Computed values

Within r2SCAN+rVV10, a Cl atom (bonded to Ge; accepting an H bond from O; one of 3 alike) of intact adsorbed GeCl4 on a-HfO₂ functionalized with OH at 6.7 groups/nm² (0.84 nm⁻² coverage) (remark: one small patch, and a learned potential made the glass; at best metastable, as a reacted form is lower) is found to have an internuclear distance of the chlorine-germanium bond of 2.28 Å, an acceptor···H separation in the H bond accepted from O–H of 2.21 Å and a height relative to the topmost heavy atom of the surface before adsorption of 0.4 Å.